Crystal  System  Functional  Remark  Result
S + V system (two neutral atoms in free space)  lowest electronic state found, relative to the separated-atom limit  scalar-relativistic PBE0  not checked against measurements  interatomic potential energy U(r) at r = 1.8 Å -3.380 eV
Ar + W system (two neutral atoms in free space)  lowest electronic state found, relative to the separated-atom limit  scalar-relativistic PBE0  not checked against measurements  interatomic potential energy U(r) at r = 0.3 Å 7714.8 eV; interatomic potential energy U(r) at r = 0.35 Å 5155.4 eV; interatomic potential energy U(r) at r = 0.4 Å 3558.6 eV; interatomic potential energy U(r) at r = 0.45 Å 2500.3 eV; interatomic potential energy U(r) at r = 0.5 Å 1793.0 eV; interatomic potential energy U(r) at r = 0.6 Å 989.6 eV
Mg + Au system (two neutral atoms in free space)  lowest electronic state found, relative to the separated-atom limit  scalar-relativistic Hartree-Fock  not checked against measurements  interatomic potential energy U(r) at r = 0.6 Å 784.0 eV; interatomic potential energy U(r) at r = 0.7 Å 463.9 eV; interatomic potential energy U(r) at r = 0.8 Å 287.2 eV; interatomic potential energy U(r) at r = 0.9 Å 182.8 eV; interatomic potential energy U(r) at r = 1 Å 118.5 eV; interatomic potential energy U(r) at r = 1.1 Å 76.68 eV
an isolated pair of neutral Ar and Ru atoms  lowest electronic state found, relative to the separate atoms  scalar-relativistic r²SCAN  not checked against measurements  interatomic potential energy U(r) at r = 3.25 Å 0.011 eV
an isolated pair of neutral S and Bi atoms  lowest electronic state found, relative to the separate atoms  scalar-relativistic PBE0  not checked against measurements  interatomic potential energy U(r) at r = 0.7 Å 660.9 eV; interatomic potential energy U(r) at r = 0.8 Å 403.5 eV; interatomic potential energy U(r) at r = 0.9 Å 253.6 eV
Hf + Os system (two neutral atoms in free space)  lowest electronic state found, relative to the separated-atom limit  scalar-relativistic Hartree-Fock  not checked against measurements; lacks spin-orbit coupling, which matters here  interatomic potential energy U(r) at r = 1.1 Å 160.8 eV; interatomic potential energy U(r) at r = 1.2 Å 97.08 eV; interatomic potential energy U(r) at r = 1.3 Å 58.26 eV; interatomic potential energy U(r) at r = 1.4 Å 34.47 eV; interatomic potential energy U(r) at r = 1.5 Å 20.03 eV; interatomic potential energy U(r) at r = 1.6 Å 11.48 eV
Rb + Ag system (two neutral atoms in free space)  lowest electronic state found, relative to the separated-atom limit  scalar-relativistic MP2  not checked against measurements  interatomic potential energy U(r) at r = 1.6 Å 15.05 eV; interatomic potential energy U(r) at r = 1.8 Å 6.283 eV; interatomic potential energy U(r) at r = 2 Å 2.291 eV; interatomic potential energy U(r) at r = 2.2 Å 0.336 eV; interatomic potential energy U(r) at r = 2.4 Å -0.693 eV; interatomic potential energy U(r) at r = 2.6 Å -1.240 eV
an isolated pair of neutral Ni and W atoms  lowest electronic state found, relative to the separate atoms  scalar-relativistic PBE0  not checked against measurements  interatomic potential energy U(r) at r = 0.8 Å 397.6 eV; interatomic potential energy U(r) at r = 0.9 Å 229.3 eV
an isolated pair of neutral Be and Se atoms  lowest electronic state found, relative to the separate atoms  scalar-relativistic PBE0  not checked against measurements  interatomic potential energy U(r) at r = 1.4 Å 1.785 eV; interatomic potential energy U(r) at r = 1.5 Å -0.506 eV; interatomic potential energy U(r) at r = 1.6 Å -1.883 eV
V + Se system (two neutral atoms in free space)  lowest electronic state found, relative to the separated-atom limit  scalar-relativistic PBE0  not checked against measurements  interatomic potential energy U(r) at r = 0.25 Å 8351.8 eV; interatomic potential energy U(r) at r = 0.3 Å 5442.9 eV; interatomic potential energy U(r) at r = 0.35 Å 3761.6 eV; interatomic potential energy U(r) at r = 0.4 Å 2609.4 eV; interatomic potential energy U(r) at r = 0.45 Å 1815.5 eV; interatomic potential energy U(r) at r = 0.5 Å 1300.5 eV
Zn + Zr system (two neutral atoms in free space)  lowest electronic state found, relative to the separated-atom limit  scalar-relativistic CCSD(T)  not checked against measurements  interatomic potential energy U(r) at r = 0.4 Å 3627.8 eV; interatomic potential energy U(r) at r = 0.45 Å 2581.2 eV; interatomic potential energy U(r) at r = 0.5 Å 1892.6 eV; interatomic potential energy U(r) at r = 0.6 Å 1047.4 eV; interatomic potential energy U(r) at r = 0.7 Å 571.2 eV; interatomic potential energy U(r) at r = 0.8 Å 330.9 eV
an isolated pair of neutral Al and Sn atoms  lowest electronic state found, relative to the separate atoms  scalar-relativistic LDA  not checked against measurements  interatomic potential energy U(r) at r = 0.2 Å 11455.6 eV; interatomic potential energy U(r) at r = 0.25 Å 7050.4 eV; interatomic potential energy U(r) at r = 0.3 Å 4681.9 eV; interatomic potential energy U(r) at r = 0.35 Å 3261.4 eV; interatomic potential energy U(r) at r = 0.45 Å 1656.8 eV; interatomic potential energy U(r) at r = 0.5 Å 1219.9 eV
As + Sn system (two neutral atoms in free space)  lowest electronic state found, relative to the separated-atom limit  scalar-relativistic Hartree-Fock  not checked against measurements  interatomic potential energy U(r) at r = 2.2 Å 0.055 eV
an isolated pair of neutral B and Ar atoms  lowest electronic state found, relative to the separate atoms  scalar-relativistic CCSD(T)  not checked against measurements  interatomic potential energy U(r) at r = 2.2 Å 0.586 eV; interatomic potential energy U(r) at r = 2.4 Å 0.318 eV; interatomic potential energy U(r) at r = 2.6 Å 0.158 eV; interatomic potential energy U(r) at r = 2.8 Å 0.069 eV; interatomic potential energy U(r) at r = 3 Å 0.022 eV
an isolated pair of neutral Mo and Pd atoms  lowest electronic state found, relative to the separate atoms  scalar-relativistic r²SCAN  not checked against measurements  interatomic potential energy U(r) at r = 0.3 Å 11328.1 eV; interatomic potential energy U(r) at r = 0.35 Å 7784.6 eV; interatomic potential energy U(r) at r = 0.4 Å 5389.5 eV; interatomic potential energy U(r) at r = 0.45 Å 3808.1 eV; interatomic potential energy U(r) at r = 0.5 Å 2783.1 eV; interatomic potential energy U(r) at r = 0.6 Å 1589.9 eV
an isolated pair of neutral Re and Au atoms  lowest electronic state found, relative to the separate atoms  scalar-relativistic r²SCAN  not checked against measurements  interatomic potential energy U(r) at r = 1 Å 318.3 eV